At the vdW-DF-C09 level, MgZn3O4 [P3m1] (-2.25% biaxial strain in the (10-10) plane) shows a hole effective mass (harmonic mean over directions) of 0.834 m_0.

At the rev-vdW-DF2 level, SnSi2O6 [C2] (-1% uniaxial strain along [001]) shows a hole effective mass (harmonic mean over directions) of 2.684 m_0, an energy difference ΔE with respect to the unstrained lattice of 0.300 meV atom⁻¹ and a uniaxial tensile stress (negative in compression) of -0.684 GPa.

According to TPSS, ordered In0.75Al0.25N [#8] (-0.75% biaxial strain in the (001) plane) (remark: doubtful: the gap is so narrow that the bands may be inverted) has a hole effective mass (harmonic mean over directions) of 0.121 m_0.

According to r2SCAN, LiCuCl2 [#166] (at 12 GPa) has a hole effective mass (harmonic mean over directions) of 1.369 m_0.

At the PBE level, Ga3Al3NP5 [#25] shows a hole effective mass (harmonic mean over directions) of 0.294 m_0.

At the AM05 level, ordered Al0.75In0.25N [#139] (+2.4% uniaxial strain along [001]) (remark: doubtful) shows a hole effective mass (harmonic mean over directions) of 0.442 m_0.

According to r2SCAN+rVV10, Ba2ZrGeO6 [Amm2] has a hole effective mass (harmonic mean over directions) of 1.519 m_0, a Hill shear modulus of 83.46 GPa, a Hill Young's modulus EH of 206.2 GPa, a Poisson's ratio (Hill) of 0.235 and a longitudinal wave velocity of the polycrystalline aggregate of 6.100 km/s.

According to PBEsol, Al4PSbAs2 [#82] (+0.8% biaxial strain in the (110) plane) has a hole effective mass (harmonic mean over directions) of 0.238 m_0, an energy difference ΔE with respect to the unstrained lattice of 1.281 meV atom⁻¹ and a mean in-plane stress σ∥ (positive = tensile) of 1.116 GPa.

According to PBE+D3(BJ), Al8Te4Se3S [#156] has a hole effective mass (harmonic mean over directions) of 0.349 m_0.

At the LAK level, Y2Sc2InN5 [#160] (-4.5% biaxial strain in the (11-20) plane) shows a hole effective mass (harmonic mean over directions) of 0.827 m_0.

According to PBEsol, MgCdZn8O10 [#156] (+2% uniaxial strain along [1-100], other dimensions held) (remark: doubtful: the gap is so narrow that the bands may be inverted) has a hole effective mass (harmonic mean over directions) of 0.697 m_0.

At the GLLB-SC level, PbGeSi4N8 [#216] (remark: doubtful) shows a hole effective mass (harmonic mean over directions) of 0.936 m_0.

According to RPBE, In2GaAl3N6 [#157] (+2.4% uniaxial strain along [0001]) has a hole effective mass (harmonic mean over directions) of 0.451 m_0.

At the PBE level, Cs2NaAlCl6 [#225] (remark: doubtful) shows a hole effective mass (harmonic mean over directions) of 1.892 m_0.

At the PBE level, ordered Sn0.5Si0.5O2 [#216] (remark: doubtful) shows a hole effective mass (harmonic mean over directions) of 2.137 m_0.

According to SCAN, Ca2Mg4AsBi3 [#8] has a hole effective mass (harmonic mean over directions) of 0.128 m_0.

According to RPBE+D3, LiBr [#194] (remark: doubtful) has a hole effective mass (harmonic mean over directions) of 1.624 m_0.

At the PBE level, CuGaI4 [I-4] (+2.25% biaxial strain in the (001) plane) (remark: doubtful) shows a hole effective mass (harmonic mean over directions) of 1.643 m_0.

At the PW91 level, Ge5Si9 [#8] (+3.6% shear strain between [001] and [010]) shows a hole effective mass (harmonic mean over directions) of 0.169 m_0.

According to revPBE, KBiTi2O6 [#225] (at 4 GPa) (remark: doubtful) has a hole effective mass (harmonic mean over directions) of 1.382 m_0.

At the PBEsol level, Sn2ZrTiO6 [#107] shows a hole effective mass (harmonic mean over directions) of 0.468 m_0.

According to LDA, Sr2BiTaO6 [#87] has a hole effective mass (harmonic mean over directions) of 0.449 m_0.

According to WC, a sheet of GeSe has a hole effective mass (harmonic mean over directions) of 0.201 m_0.

At the r2SCAN+rVV10 level, CdSnS2 [R3m] (-1.5% uniaxial strain along [1-100]) shows a hole effective mass (harmonic mean over directions) of 0.502 m_0, an energy difference ΔE with respect to the unstrained lattice of 0.736 meV atom⁻¹ and a uniaxial tensile stress (negative in compression) of -0.517 GPa.